First-principles data

Crystal; Case; Method; Energy change of the cation on relaxation from the neutral geometry [eV]; ΔE_relax (anion, neutral geometry → anion geometry) [eV]
gaseous SiEtF2; name: ethyldifluorosilicon; ωB97M-V//ωB97X-D3(BJ); -1.19; -0.65
gaseous Be(OH); name: hydroxoberyllium; ωB97M-V//ωB97X-D3(BJ); -0.20; -0.07